DFT results

* Mg3ZnS4 (#12), (010)-plane biaxial strain: -2.4%: LDA mh* (harmonic average over directions) 0.630 m₀
* monoclinic nickel diphosphide (#15), (100)-plane biaxial strain: -1.6%: LDA (remark: doubtful: the gap is so narrow that the bands may be inverted) mh* (harmonic average over directions) 0.396 m₀
* BST50 (BaSrTi2O6) (#123), under uniaxial strain of +1.2% in the [100] direction: r²SCAN (remark: doubtful) mh* (harmonic average over directions) 1.191 m₀
* Y2ScInN4 (#10), (001)-plane biaxial strain: -2.4%: PBEsol mh* (harmonic average over directions) 0.435 m₀, ΔE vs. the undeformed cell 19.99 meV atom⁻¹, average in-plane stress (tensile positive) -10.38 GPa
* Sn2HfSiO8 (#160): LAK mh* (harmonic average over directions) 3.066 m₀
* HgTiO3 (R-3c), +2% uniaxial strain along [1-100]: AM05 (remark: doubtful) mh* (harmonic average over directions) 3.848 m₀
* Al3BN4 (P-43m), +3.6% biaxial strain in the (001) plane: r²SCAN mh* (harmonic average over directions) 0.748 m₀, ΔE vs. the undeformed cell 25.85 meV atom⁻¹, average in-plane stress (tensile positive) 11.95 GPa
* CaZn5O6 (#146): r²SCAN mh* (harmonic average over directions) 0.759 m₀
* ZrSn2S6 (#12): rev-vdW-DF2 mh* (harmonic average over directions) 0.480 m₀
* NaLiO2 (#156): PBE+D3(BJ)-ATM (remark: doubtful) mh* (harmonic average over directions) 2.392 m₀
* YInF6 (#123), +1.5% (110) biaxial strain, out-of-plane dimension fixed: PBEsol (remark: doubtful) mh* (harmonic average over directions) 3.515 m₀
* SrPbTi2O6 (#44), under uniaxial strain of -1.5% in the [001] direction: PBE+U (remark: doubtful) mh* (harmonic average over directions) 1.388 m₀
* ScCuF4 (#166): PBE (remark: doubtful) mh* (harmonic average over directions) 6.441 m₀
* HgZn7SeTe7 (#6), under uniaxial strain of +1% in the [001] direction: PBE mh* (harmonic average over directions) 0.171 m₀, ΔE vs. the undeformed cell 0.625 meV atom⁻¹, uniaxial tensile stress (negative in compression) 0.748 GPa
* LiSrZrNbO6 (#216): PBEsol (remark: doubtful) mh* (harmonic average over directions) 1.474 m₀
* silver phosphate (Ag3PO4) (#15), (010)-plane biaxial strain: -1%: LDA mh* (harmonic average over directions) 1.533 m₀
* In2GaAlO6 (#146): WC (remark: doubtful) mh* (harmonic average over directions) 2.034 m₀
* wurtzite aluminum nitride, at 6 gigapascals: PBE+D3(BJ) mh* (harmonic average over directions) 0.667 m₀
* zirconium titanate (ZrTiO4) (#115): PBE (remark: doubtful) mh* (harmonic average over directions) 1.159 m₀
* H3AlO3 (#19), (001)-plane biaxial strain: -2%: PBE (remark: doubtful) mh* (harmonic average over directions) 2.157 m₀
* HfZr2GeO8 (#38): r²SCAN+rVV10 (remark: doubtful) mh* (harmonic average over directions) 1.703 m₀
* La2Y2Sc2O9 (#156): r²SCAN (remark: doubtful) mh* (harmonic average over directions) 5.427 m₀
* SnSi3O8 (C2), -3.6% biaxial strain in the (001) plane, other dimensions held: revPBE+D3(BJ) mh* (harmonic average over directions) 3.157 m₀
* Zn2GaIn3O8 (#8): PBEsol mh* (harmonic average over directions) 0.761 m₀